According to r²SCAN, the strontium lanthanum phosphide Sr₃LaP₃ (Cc) has a ΔEf of -1.4 eV per atom.